Computed values

Task: estimate the LAK on r2SCAN geometries result for an O atom (neighbours Ga at 1.80 Å (which has 4 O), Ga at 1.85 Å (4 O), Zn at 2.00 Å (4 O); 3.36 Å from the defect) at an O vacancy (charge +2; the missing O was bonded to 2 Ga and 1 Zn; nearest metals Zn at 2.6 Å, Ga at 2.9 Å, Ga at 3.0 Å, Ga at 3.1 Å and Ga at 3.2 Å) in a-Ga-Zn-O (cation ratio Ga:Zn = 2:1) (remark: such values missed their lab check; a learned potential made the glass).
Answer: ¹⁷O quadrupole coupling C_Q (eQV_zz/h) 3.52 MHz and quadrupolar asymmetry parameter ηQ 0.79

Task: estimate the r2SCAN+rVV10 result for a vacuum-separated ZrO₂ (101) slab containing 8 cation planes and constructed from the non-centrosymmetric orthorhombic structure (space group Pca2_1) (polar axis c, with 1 × (3 O replaced by 2 N) on each face per 37 Å² cell, faces named by its polarization as cut) (remark: not checked against measurements; the film left that phase as it relaxed, and what it became depends on the search).
Answer: layer-averaged cation Bader charge (cation layer 7, numbered from the positive face of the polarisation) 2.58 e and layer-averaged cation Bader charge (cation layer 8, numbered from the positive face of the polarisation) 2.45 e

Q: What does HSE06 (partly with r2SCAN force constants) + T-matrix and Boltzmann transport give for a lithium interstitial defect in wurtzite BeO (space group P6₃mc) (defects of charge +1, no scattering by free electrons or holes, mean over crystal directions) (remark: the same calculation in r2SCAN missed its lab check on dopants that give free carriers; the defect's scattering is probably a little low)?
A: The lattice heat conductivity for 1 × 10¹⁷ defects per cubic centimetre at 300 K is 382 W/mK, the kL (300 K, defect conc. 1e18 cm⁻³) is 379 W/mK, the phonon thermal conductivity at 300 K and a defect density of 1 × 10¹⁹ cm⁻³ is 356 W/mK, the lattice contribution to the thermal conductivity at 300 K with 1 × 10²⁰ defects per cm³ is 255 W/mK and the lattice thermal conductivity at 300 K for a defect concentration of 1 × 10²¹ cm⁻³ is 135 W/mK.

Task: estimate the HSE result for Cl_O in a-Ga₂O₃ (site: O, original coordination: 3 Ga (1.83, 1.91, 1.92 Å), Fermi level: CBM, reference states: ½Cl₂ and ½O₂) (remark: a learned potential made the glass; not checked against measurements; one site in one model).
Answer: E_f (q = +1) 3.21 eV

Task: estimate the rev-vdW-DF2 result for SiHCl3 adsorbed on bare θ-TaN(0001), ending in Ta (coverage 1.12 per nm², intact) (remark: the same calculation in r2SCAN+rVV10 missed its lab check; the surface is metastable, as it has a lower form; at best metastable, as a reacted form is lower in r2SCAN+rVV10).
Answer: adsorption energy, negative when adsorption is favourable -0.55 eV

Q: What does GGA-PBEsol give for the A-type step on the (111) surface of cubic Cu (space group Fm3̄m) (vicinal model: unreconstructed (557), single-height steps, terrace width = 12.4 Å) (remark: the same calculation in r2SCAN+rVV10 missed its lab check)?
A: The step formation energy E_step per unit cell along the step is 314 meV and the step line energy is 124.3 meV/Å.

Task: estimate the detailed balance with unit sticking on r2SCAN+rVV10//rev-vdW-DF2 result for c-[CH₂CH₂CH₂CHCH] adsorbed on NiSi₂(111) with Si termination (remark: the same calculation in rev-vdW-DF2 missed its lab check on binding energies).
Answer: log10 k_des(200 °C) in s⁻¹ 4.3, log10 k_des(300 °C) in s⁻¹ 6.7 and log10 k_des(400 °C) in s⁻¹ 8.4

Q: What does TASK on r2SCAN+rVV10 geometries give for a short-circuited thin-film capacitor of (001)-oriented P4mm BaTiO₃ contacted by the RuO₂ planes of two SrRuO₃(001) electrodes (17 cation planes thick, ending in BaO, cubic perovskite SrRuO3 strained to fit the film, abrupt single-domain model, with Pb in place of all the outermost cations at its top interface, at the top electrode) (remark: the same calculation in r2SCAN+rVV10 missed its lab check; sensitive to spin; a band edge is near the Fermi level in r2SCAN+rVV10, so carriers may spill into the film; includes any change in the interface's bonding)?
A: The change in electron Schottky barrier height on polarization reversal (P away from minus toward the electrode) is 0.64 eV.

Q: What does ωB97M-V//r2SCAN+rVV10 give for a full inhibitor layer of trichloro(propyl)silane (bound by Si(nPr)Cl3 + H* → SiC3H7Cl2* + HCl) on amorphous HfO₂ with 6.7 OH/nm² (1.19 nm² supercell, coverage of 2.5 molecules/nm²) (remark: r2SCAN+rVV10 missed its lab check on layers' densities and losses; one patch of a glass that a learned potential made)?
A: The mean reaction energy per molecule is -0.91 eV and the ΔE_rxn for re-adsorbing the most weakly bound molecule is -0.78 eV.

Task: estimate the r2SCAN+rVV10//rev-vdW-DF2 result for the dissociation step *CCCHCC → *CHCC + *C2 on the (110) facet of NiAl terminated by both Al and Ni (remark: not checked against measurements).
Answer: reaction energy for separately adsorbed reactants and products 0.34 eV

Q: What does B3LYP-D4/C-PCM give for the first transition state for Si–O bond cleavage in Si(OSiH₃)(OH)₂-OSiH₃ (SiO₂ cluster model) by HCl in water (3 further explicit waters, etchant at 1 mol/L, its parts already together, associative path; at this point: Si-Cl forms and 2 H transfers)?
A: The interatomic distance r(Si-O) for the bond to the departing group is 1.831 Å, the abs(ν_imag) is 294 cm^-1, the d(Si–Cl) of the forming bond is 2.329 Å and the bond angle between the attacking and departing groups is 178 °.

Task: estimate the transition-state theory on r2SCAN+rVV10 result for tetrakis(dimethylamido)hafnium adsorbed on a full inhibitor layer of diethyl sulfide (bound by Et2S → C2H5S* + C2H5*; 2.7 per nm²) on bare W(110) (1.48 nm² cell, gas at 10 Pa) (remark: not checked against measurements; with estimated vibrations).
Answer: log10 of the equilibrium fractional coverage of the molecular (non-dissociated) precursor state at 250 °C, ignoring its reactions -8.7

Task: estimate the ωB97M-V//ωB97X-D3(BJ) result for gaseous RuCp (name: (cyclopentadienyl)ruthenium).
Answer: vertical ionization potential 5.72 eV

Q: What does GGA-PBEsol give for Ta3Be2 (space group P4/mbm) (remark: not checked against measurements; the phonons aren't converged)?
A: The electron-phonon coupling parameter is 0.632, the transport e-ph coupling strength in the a direction, λtr,a is 0.630, the λtr,c is 0.672 and the Allen-Dynes logarithmic average phonon frequency is 15.9 meV.

Task: estimate the ωB97M-V/SMD//B3LYP-D4 result for the aqueous cleavage of the Nb-N bond of NbO(OH)2-NHNbO(OH)2 (a cluster model of the oxidised surface of a nitride of Nb) by water (3 further explicit waters, in pure water, hydrolysis) (remark: this method missed its lab check; the change with temperature is unreliable; the metal has fewer neighbors than in many solids, so may react far more easily than its film; the metal may hold too few waters; ωB97M-V's barriers on metals are below measured ones; forms with a further bridge, which can be much lower, were left out).
Answer: effective activation Gibbs energy at 80 °C (maximum rise above the lowest preceding minimum, reactants included) 23.8 kJ/mol, log10(k_Eyring/s⁻¹) per bond at 80 °C in pure water 9.3, effective activation Gibbs energy at 160 °C (maximum rise above the lowest preceding minimum, reactants included) 23.4 kJ/mol and log10(k_Eyring/s⁻¹) per bond at 160 °C in pure water 10.1

Task: estimate the B3LYP-D4/C-PCM result for the first transition state in the aqueous cleavage of the Si-N bond of Si(OH)3-N(SiH3)2 (a cluster model of silicon nitride) by HF with H3O⁺ (3 further explicit waters, etchant at 1 mol/L, its parts already together, associative path; at this point: Si-F forms and 2 H transfers).
Answer: interatomic distance r(Si-N) for the bond to the departing group 1.863 Å, abs(ν_imag) 194 cm^-1, d(Si–F) of the forming bond 2.333 Å and bond angle between the attacking and departing groups 173 °